Simulation summary

crystal & theory & density of electronic states g(E) within roughly 0.4 eV on either side of the Fermi level [states/eV per atom] \\
\hline
L12 TaRh3 & BEEF-vdW & 0.642 \\